We ran DFT-r2SCAN on the recoil ejection of O from the surface of bixbyite In2O3(111) fluorinated with 3.4 bridging F per nm² (O atom 1.83 Å below the topmost atom, with 4 O-In bonds to the surface, recoil along the outward surface normal, 1.78 nm² cell, 0 K) and found that its average O-In bond length to the surface before the kick is 2.24 Å, its pre-recoil Bader charge QB of the O that receives the kick is -1.26 e and its avg. Bader charge (bonded In neighbors, pre-kick) is 1.91 e.